## Al$_{0.25}$Ga$_{0.75}$N/Si$_3$N$_4$ heterostructure formed on the polar surfaces of Al$_{0.25}$Ga$_{0.75}$N, N atom (bonded to 3 Si at 1.70 to 1.78 Å; 1.8 Å from the defect's centre; 3.7 Å into the amorphous Si3N4 from the interface at the N face (000-1) of Al0.25Ga0.75N) at a Si dangling bond (backed by three N) (charge 0; spin moment 1 μB; 5.1 Å into the amorphous Si3N4 from the interface at the N face (000-1) of Al0.25Ga0.75N) in a stack
DFT-HSE06 results
remark: one small model of the interface
ground-state intrinsic atomic orbital charge q$_{IAO}$ of N: -1.11 e